DFT results

When an In atom (bonded to 5 O; 2.72 Å from the defect) at an O vacancy holding one H (charge +1; as H on metal; the missing O was bonded to 3 In and 1 Zn; nearest metals Zn at 2.1 Å, In at 2.1 Å, In at 2.6 Å, In at 3.1 Å and In at 3.2 Å) in amorphous In-Zn mixed oxide with a molar In-to-Zn ratio of 1:2 is calculated with HSE06 on r2SCAN geometries (remark: such values missed their lab check, which had only other elements; a learned potential made the glass), the ¹¹⁵In quadrupolar coupling constant C_Q is 197 MHz. When an O atom (neighbours Ga at 1.85 Å (which has 4 O), Zn at 1.97 Å (3 O), Zn at 2.06 Å (3 O), Zn at 2.09 Å (5 O); 2.75 Å from the defect) at an O vacancy (charge 0; the missing O was bonded to 1 Ga and 2 Zn; nearest metals Ga at 1.5 Å, Zn at 1.6 Å, Zn at 2.0 Å, Ga at 3.1 Å and Zn at 3.6 Å) in amorphous Ga-Zn oxide (Ga:Zn = 1:2) is calculated with r2SCAN (remark: such values missed their lab check; a learned potential made the glass; the sign means little, as η is near 1), the oxygen-17 quadrupolar coupling C_Q is 2.69 MHz and the quadrupolar asymmetry parameter ηQ is 0.96. When wurtzite-structure GaN with 45.8% of its cation sites occupied by Sc (σ = 0, monodomain, single SQS configuration, Ga26Sc22N48) is calculated with PBEsol (remark: not checked against measurements), the stiffness coefficient C11 is 259 GPa, the stiffness coefficient C12 is 140 GPa, the stiffness coefficient C13 is 125 GPa, the stiffness coefficient C33 is 172 GPa and the stiffness coefficient C44 is 73 GPa. When the reaction O-H* + APTES → O-Si(OEt)2(C3H8N)* + EtOH (APTES = (3-aminopropyl)triethoxysilane) on amorphous Al2O3 with 7.2 OH per nm² (1.11 nm² cell) is calculated with optB88-vdW//r2SCAN+rVV10 (remark: r2SCAN+rVV10 missed its lab check on barriers; crowded by its periodic images; one patch of a glass that a learned potential made; the slab has a lower form), the activation barrier from the adsorbed state is 1.31 eV and the ΔE‡ relative to the separated reactants is -1.18 eV. We ran r2SCAN+rVV10 on rescaled rev-vdW-DF2 geometries on O in place of one Si atom 0.4 Å below the Si-terminated TaSi2(10-12) surface (O relaxes off the site) (remark: the same calculation in rev-vdW-DF2 missed its lab check on pure metals) and found that its formation energy of substitutional O on the Si site relative to H2O(g) − H2(g) and Si(s) is -0.67 eV and its impurity segregation energy, E(this site) − E(same site type 4.2 Å deep) is -3.37 eV. We ran LAK on r2SCAN geometries on heavily In-doped 4H-SiC (P6_3mc) with 2.08% substitution on the C sublattice (1.0×10²¹ cm⁻³) (ordered neutral h-site dopants, 4 Si neighbors, undoped-host lattice (r2SCAN), site sym. 3m, w/o SOC) (remark: not checked against measurements; another form is close in energy, and other methods may prefer it; one dopant per cell can't show mixed charge states) and found that its ratio of free-carrier concentration in the host bands to dopant concentration is 0.00. We ran PBEsol on a single Ir adatom on a free monolayer of MoS2, with one top S in 16 missing (adsorbed without reacting with the surface) (remark: the same calculation in r2SCAN+rVV10 missed its lab check) and found that its energy required to remove the adatom from the surface to vacuum as a free atom is 6.16 eV. When the B + Ti system (two neutral atoms in free space) (lowest-lying state found, measured from the free-atom dissociation limit) is calculated with scalar-relativistic Hartree-Fock (remark: not checked against measurements), the E_int at R = 0.35 Å is 729.4 eV, the E_int at R = 0.4 Å is 524.3 eV, the E_int at R = 0.45 Å is 390.3 eV, the E_int at R = 0.5 Å is 297.9 eV, the E_int at R = 0.6 Å is 177.6 eV and the E_int at R = 0.7 Å is 103.2 eV. We ran r2SCAN+rVV10 on the reaction Si-O + HCl → Si-Cl + H-O of one molecule with one Si-O bond in amorphous SiO2 with one OH group per six Si atoms (Si36O75H6 model) (single typical site: bond length 1.64 Å, Si under attack with 4 O neighbors, departing O with 2 Si neighbors and a bond angle of 132°) (remark: the glass is a bond-switching model; the highest of 2 saddles) and found that its calculated band gap Eg at Γ for the transition structure is 5.12 eV. When the reaction Al(CH3)2BrCl* + TiBr3* → Ti(CH3)Br3* + Al(CH3)BrCl* on Al-terminated γ-TiAl(110) is calculated with r2SCAN+rVV10//rev-vdW-DF2 (remark: the same calculation in rev-vdW-DF2 missed its lab check; the energy of spin polarization is rev-vdW-DF2's; only an estimate, as no saddle converged; the slab's lower magnetic state isn't used; further bonds break past the saddle), the energy barrier measured from the isolated adsorbed reactants is 0.77 eV. When a freestanding 0.59-nm-thick (101)-oriented thin film of WSi2 (I4/mmm, tetragonal) (6-atomic-layer slab, both surfaces Si-terminated, unrelaxed spacing of 0.99 Å to the subsurface W layer, T = 300 K, transport along [1-1-1]) is calculated with r2SCAN (remark: not checked against measurements), the G_ball/W is 5.72 G₀/nm, the ballistic conductance per unit area is 0.745 ×10¹⁵ S/m², the ratio of ballistic conductance per cross-sectional area to that of the bulk is 4.89 and the σ/σ_bulk in the constant relaxation time approximation with τ = τ_bulk is 2.37. When dissociative ionization of gaseous OF by electron impact to give O + F⁺ + 2 e⁻ is calculated with PBE0-D3(BJ)//ωB97X-D3(BJ) (remark: not checked against measurements), the thermodynamic energy threshold E_thr at 0 K is 19.71 eV. When the formation of the Sn(OH)2⁺/H⁻ ion pair in electron collisions with free SnH(OH)2 molecules is calculated with B2GP-PLYP-D3(BJ)//ωB97X-D3(BJ) (remark: not checked against measurements), the thermodynamic energy threshold E_thr at 0 K is 9.76 eV. When the decomposition of surface-bound SiHCH3 to surface-bound SiCH3 and hydrogen adatom on Mo(110) is calculated with harmonic transition-state theory on optB88-vdW//rev-vdW-DF2 (remark: the same calculation in rev-vdW-DF2 missed its lab check on barriers; the saddle is mainly another motion than the bond's breaking), the log10(kf/s⁻¹) at 200 °C is 10.1, the log10(kf/s⁻¹) at 300 °C is 10.6, the log10(kf/s⁻¹) at 400 °C is 10.9 and the log10 of the backward rate constant in site⁻¹ s⁻¹ at 300 °C and unit coverages is 7.3. We ran r2SCAN on the H(i)–P(Si) pair in 3C-SiC (energetically preferred configuration in each charge state) (remark: not checked against measurements) and found that its one third of the trace of the isotropic elastic dipole tensor, Tr(P)/3, in the 0 charge state (positive if the defect expands the lattice) is -0.3 eV. We ran LAK on r2SCAN geometries on an O atom (bonded to 2 In and 1 Ga at 1.80 to 2.09 Å) in amorphous In-Ga-Zn-O (In:Ga:Zn = 1:3:2) (no defects, quench #4) (remark: such values missed their lab check; a learned potential made the glass) and found that its oxygen-17 quadrupolar coupling C_Q is 4.05 MHz.